Simulation summary

amorphous SiO2 with an areal fluorine density of 4.1 atoms/nm², etch step (*O)SiF3 + ClF3(g) → *OClF2 + SiF4(g) (ClF3 breaking the last Si-O back bond; once the site has reacted with 2 HF), at the Si atom initially coordinated to three F at 1.56, 1.57 and 1.57 Å and one O at 1.60 Å, breaking the 1.60 Å bond, 1.45 nm² supercell
functional: HSE06-D3(BJ)//r²SCAN+rVV10
remark: r2SCAN+rVV10 missed its lab check on barriers; a lower path may exist; one patch of a glass that a learned potential made; one site of one small amorphous model; the surface is metastable, as it has a lower form
energy barrier from the adsorbed reactants to the transition state: 1.38 eV
ΔE_TS vs. isolated reactants: 1.04 eV
activation energy of the reverse reaction starting from the adsorbed products: 0.91 eV